| Formula | Space group | System | Functional | Vacuum work function [eV] |
|---|---|---|---|---|
| CaTi3N4 | Pm-3m, cubic | (110) face | r2SCAN+rVV10 | 2.53 |
| ScSi3 | Cmcm | (150) surface | DFT (r2SCAN) | 4.26 |